First-principles data

Calculations on one impact of a neutral 25 eV Ar atom on Cl-passivated 2×1 Si(100) surface with each dimer atom capped by a single Cl (incident along the normal, aimed at a point 0.1 Å from the middle of the widest gap between the top atoms, on a line that passes 1.90 Å from Si 1.2 Å below the top and 0.15 Å from Si 2.5 Å below the top, slab at 0 K, at the moment of the greatest force on the projectile) with r²SCAN (remark: not checked against measurements; one trajectory, not a mean) yield a potential energy referenced to the undisturbed surface and a distant projectile of 13.81 eV.
Calculations on one impact of a neutral 5 eV Cl atom on bare W(110) (incident along the normal, aimed at a point 0.1 Å from the highest W atom, on a line that passes 0.10 Å from W at the top and 1.48 Å from W 2.1 Å below the top, slab at 0 K, at the moment of the greatest force on the projectile) with r²SCAN+rVV10 on r²SCAN geometries (remark: not checked against measurements; one trajectory, not a mean) yield a potential energy referenced to the undisturbed surface and a distant projectile of 4.20 eV.